DFT results

- BiO(HCO3) (P21/c): HSE06 theoretical least direct gap 4.55 eV
- Mo₂ReSi₆ (110) (I4/mmm), slab: large: r2SCAN adsorption energy of H2O by r2SCAN -0.65 eV, adsorption energy of NH3 by r2SCAN -1.09 eV, adsorption energy of H2O less that of NH3 by r2SCAN 0.45 eV
- HfZr₃Pd₂ (Fmm2): r2SCAN volume 20.1 Å³ per atom
- Ca₃Ta₄O₁₂F₂ (R-3m): HSE06 net moment 0.00 μB per atom
- magnesium orthosilicate (Mg₂SiO₄) (Pmma): DD-r2SCANH theoretical band gap 7.62 eV [measured: Mg2SiO4 (forsterite, Pnma): band gap 7.8 eV]
- BaHf₆Ta₂Sb₄S₂₄ (C2/m): r2SCAN elongation of the equilibrium shape 1.02, flatness of the equilibrium shape 3.98, share of the equilibrium shape on its main form of face 59 %, mean surface energy of the equilibrium shape 0.20 J/m², formation energy of a 5 nm particle -1.214 eV per atom
- Ga₃Si₄S₃ (0001) (P3m1): r2SCAN+rVV10 surface energy 0.13 J/m²
- Mg₂NiO₃ (P6₃/mmc): r2SCAN+U energy of formation -2.39 eV per atom
- BaZnSi (P4/nmm): r2SCAN net moment 0.00 μB per atom
- monoclinic CoGe (C2/m), (010) surface, no spin: RPBE work function 4.67 eV
- Gd₁₅Ti₉O₄₀ (Pm): r2SCAN density 6.49 g/cm³, energy above competing phases 22 meV/atom, cohesive energy 6.99 eV/atom
- KLiRh₂Pb₅ (I4/mcm): r2SCAN energy of formation -0.20 eV per atom
- β-PdCu (211): r2SCAN work function 4.77 eV
- HfCoCuSn (F-43m): r2SCAN bulk modulus 151 GPa
- cerium monosilicide (CeSi) (Cmcm): r2SCAN energy of formation -0.75 eV per atom
- LaReO₄(CO₃) (Iba2): r2SCAN+rVV10 mean surface energy of the equilibrium shape 0.38 J/m², share of the equilibrium shape on its main form of face 38 %, flatness of the equilibrium shape 1.73